DFT results

Compound, Space group, System, Theory, Remark, Result
tungsten diphosphide, C2/m, +1.8% shear deformation between [100] and [010], EV93, -, electronic DOS in a window of about ±0.2 eV centered on the Fermi energy 0.294 states/eV per atom
Zr2AgZn, P4/mmm, -, mBEEF, -, electronic DOS in a window of about ±0.2 eV centered on the Fermi energy 0.974 states/eV per atom; ⟨v_F⟩ 3.559 10⁵ m/s
Ta5Cr, C2/m, uniaxially strained by +1% along [001], HSEsol, -, "electronic DOS in a window of about ±0.2 eV centered on the Fermi energy 0.836 states/eV per atom; energy relative to the unstrained structure 0.916 meV atom⁻¹; σ (uniaxial, tension positive) 1.947 GPa"
Ga2AlPSb2, P3m1, "uniaxial strain ∥ [1-100]: +1.5%, transverse dimensions constant", LDA, -, electronic DOS in a window of about ±0.2 eV centered on the Fermi energy 0.051 states/eV per atom
NiAs-type titanium arsenide, -, -, HSE06, -, electronic DOS in a window of about ±0.2 eV centered on the Fermi energy 0.597 states/eV per atom; ⟨v_F⟩ 3.148 10⁵ m/s
ZrWGe, P-62m, -, revTPSS, -, electronic DOS in a window of about ±0.2 eV centered on the Fermi energy 1.062 states/eV per atom
Sc2GeTe, P6_3/mmc, -, PBEsol, -, electronic DOS in a window of about ±0.2 eV centered on the Fermi energy 0.231 states/eV per atom; G_VRH 43.60 GPa; VRH Young's modulus 109.7 GPa; elastic stiffness coefficient c11 116.1 GPa; elastic stiffness coefficient c12 49.38 GPa; elastic stiffness coefficient c13 55.78 GPa
Nb2Cr3Mo, R-3m, "(0001) in-plane biaxial strain of +1%, no out-of-plane cell relaxation", r2SCAN, -, electronic DOS in a window of about ±0.2 eV centered on the Fermi energy 1.083 states/eV per atom; energy relative to the unstrained structure 4.718 meV atom⁻¹; ⟨σ_∥⟩ (tension positive) 4.934 GPa
B19 CdAu, -, -, PBEsol, -, electronic DOS in a window of about ±0.2 eV centered on the Fermi energy 0.302 states/eV per atom; ⟨v_F⟩ 11.65 10⁵ m/s; unscreened plasma energy averaged over polarisation directions 8.811 eV; ρ_0λ averaged over transport directions 8.928 10⁻¹⁶ Ω m²
Cu2AuIn, P4/mmm, -, HSE06, -, electronic DOS in a window of about ±0.2 eV centered on the Fermi energy 0.218 states/eV per atom; ⟨v_F⟩ 13.18 10⁵ m/s
NbCu2, Immm, -, LDA, "doubtful: the k-mesh, or the interpolation on it, may be too coarse", electronic DOS in a window of about ±0.2 eV centered on the Fermi energy 0.553 states/eV per atom; ⟨v_F⟩ 3.888 10⁵ m/s
YAu2Sn, I4/mmm, -, vdW-DF2, -, electronic DOS in a window of about ±0.2 eV centered on the Fermi energy 0.397 states/eV per atom; ⟨v_F⟩ 8.893 10⁵ m/s
HfZrNi4Al2, P-6m2, -, HSE06, -, electronic DOS in a window of about ±0.2 eV centered on the Fermi energy 0.508 states/eV per atom
Ta2VGeSi5, C2, -, OFR2, -, electronic DOS in a window of about ±0.2 eV centered on the Fermi energy 0.405 states/eV per atom
LuCuSn, P63mc, -, r2SCAN+SOC, -, electronic DOS in a window of about ±0.2 eV centered on the Fermi energy 0.129 states/eV per atom
PbSi3Ge4, P3m1, -, HSE06, -, electronic DOS in a window of about ±0.2 eV centered on the Fermi energy 0.110 states/eV per atom
niobium disilicide, Cmcm, -, LDA, -, electronic DOS in a window of about ±0.2 eV centered on the Fermi energy 0.424 states/eV per atom
Au6Cu, P4/mmm, -, r2SCAN+rVV10, -, electronic DOS in a window of about ±0.2 eV centered on the Fermi energy 0.256 states/eV per atom
CsLiZnF6, P312, +1.5% shear deformation between [11-20] and [1-100], PBEsol+U, -, electronic DOS in a window of about ±0.2 eV centered on the Fermi energy 1.865 states/eV per atom
MnInNO, Pmc21, -, TASK, not the ground state, electronic DOS in a window of about ±0.2 eV centered on the Fermi energy 0.072 states/eV per atom; spin polarisation of the electronic states near the Fermi level 81.71 %; largest on-site spin moment 4.502 μ_B
TiZrC, P3m1, -, LDA, -, electronic DOS in a window of about ±0.2 eV centered on the Fermi energy 0.672 states/eV per atom; ⟨v_F⟩ 2.684 10⁵ m/s
Sc4PAs3, Cmmm, uniaxially strained by +3% along [010], r2SCAN, -, "electronic DOS in a window of about ±0.2 eV centered on the Fermi energy 0.103 states/eV per atom; energy relative to the unstrained structure 9.790 meV atom⁻¹; σ (uniaxial, tension positive) 4.968 GPa"
InGaAsSb, P4mm, +1.5% (001) biaxial strain, optPBE-vdW, -, electronic DOS in a window of about ±0.2 eV centered on the Fermi energy 0.395 states/eV per atom; ⟨v_F⟩ 7.462 10⁵ m/s; energy relative to the unstrained structure 2.553 meV atom⁻¹; ⟨σ_∥⟩ (tension positive) 1.003 GPa
AuPd3, Pmm2, -, SCAN+rVV10, -, electronic DOS in a window of about ±0.2 eV centered on the Fermi energy 1.625 states/eV per atom; ⟨v_F⟩ 2.235 10⁵ m/s
Sc3C2, R-3m, -, HISS, -, electronic DOS in a window of about ±0.2 eV centered on the Fermi energy 0.187 states/eV per atom
LiCu2BiS4, I-42m, -, r2SCAN-L, -, electronic DOS in a window of about ±0.2 eV centered on the Fermi energy 0.491 states/eV per atom
ZrW2Si2, P4/mbm, lattice fixed to that of ZrTa2Si2, WC, -, electronic DOS in a window of about ±0.2 eV centered on the Fermi energy 0.662 states/eV per atom
HfWAu8, Cmmm, -, HSE06, -, electronic DOS in a window of about ±0.2 eV centered on the Fermi energy 0.372 states/eV per atom
Cd5Ag, P-6m2, lattice fixed to that of Au5Ag, r2SCAN+rVV10, doubtful, electronic DOS in a window of about ±0.2 eV centered on the Fermi energy 0.230 states/eV per atom
Zr3Ti3Te4, Amm2, -1% uniaxial strain along [100], r2SCAN-L, doubtful, electronic DOS in a window of about ±0.2 eV centered on the Fermi energy 0.528 states/eV per atom
SrCu, R-3m, -, rSCAN, -, electronic DOS in a window of about ±0.2 eV centered on the Fermi energy 0.549 states/eV per atom
Au5In, C2/m, -, HSE06, -, electronic DOS in a window of about ±0.2 eV centered on the Fermi energy 0.234 states/eV per atom